Within TASK, a nanosheet of Sb2SSe2 in R3m (2-layer) is found to have an electron effective mass m* of 0.17 m_e.